* Ca$_{2}$Pb [Pnma, no. 62]: DFT (r2SCAN) total magnetic moment per atom 0.00 μB per atom
* InAlN$_{2}$ [Pna2$_{1}$, no. 33]: DFT (r2SCAN) total magnetic moment per atom 0.00 μB per atom
* CsRbLiI3 [Cmcm]: DFT (r2SCAN) total magnetic moment per atom 0.00 μB per atom
* Li$_{2}$CdSi [P2/m, no. 10]: DFT (r2SCAN) total magnetic moment per atom 0.00 μB per atom
* NaHCl$_{2}$ [R$\bar{3}$m, no. 166]: DFT (PBE) total magnetic moment per atom 0.00 μB per atom
* Lu$_{2}$ZrWO$_{8}$ [I$\bar{4}$2m, no. 121]: DFT (r2SCAN) total magnetic moment per atom 0.00 μB per atom
* CrI$_{2}$ [P312, no. 149]: r2SCAN+rVV10 total magnetic moment per atom 1.33 μB per atom
* NaZn$_{2}$AlSe$_{4}$ [R$\bar{3}$m, no. 166]: r2SCAN+rVV10 total magnetic moment per atom 0.00 μB per atom
* Fe$_{4}$BeSi$_{5}$ [C2/m, no. 12]: DFT (r2SCAN) total magnetic moment per atom 0.00 μB per atom
* Ta$_{2}$NiB$_{2}$Se [Pmmn, no. 59]: r2SCAN+rVV10 total magnetic moment per atom 0.00 μB per atom
* InTiCl$_{3}$ [C2/c, no. 15]: r2SCAN+U+rVV10 total magnetic moment per atom 0.00 μB per atom
* WC-type ZrS: HSEsol total magnetic moment per atom 0.00 μB per atom
* Au$_{2}$S [Pn$\bar{3}$m, no. 224]: HSE06+D3 total magnetic moment per atom 0.00 μB per atom
* TiCuSn [P63/mmc]: DFT (r2SCAN) total magnetic moment per atom 0.00 μB per atom
* Ti$_{4}$Ni$_{3}$Al$_{5}$ [Amm2, no. 38]: DFT (PBE) total magnetic moment per atom 0.27 μB per atom
* ReFeP [P-62m]: DFT (r2SCAN) total magnetic moment per atom 0.00 μB per atom
* KLi2Sb [Pmmn]: hybrid DFT (HSE06) total magnetic moment per atom 0.00 μB per atom
* orthorhombic LaRhO$_{3}$: DFT (r2SCAN) total magnetic moment per atom 0.00 μB per atom
* Tl$_{3}$TaS$_{4}$ [P$\bar{4}$3n, no. 218]: r2SCAN+rVV10 total magnetic moment per atom 0.00 μB per atom
* V7O8 [I-42m]: r2SCAN+U (remark: the magnetic order is undecided) total magnetic moment per atom 0.00 μB per atom
* ZnAl$_{2}$Te$_{4}$ [P2$_{1}$/m, no. 11]: r2SCAN+rVV10 total magnetic moment per atom 0.00 μB per atom
* K2CrCl4 [P-1]: r2SCAN+rVV10 total magnetic moment per atom 0.00 μB per atom
* K4CrSe2Cl3 [P3m1]: r2SCAN+rVV10 (remark: the magnetic order is undecided) total magnetic moment per atom 0.30 μB per atom
* MoB$_{2}$O$_{6}$ [Pmn2$_{1}$, no. 31]: DFT (r2SCAN) total magnetic moment per atom 0.00 μB per atom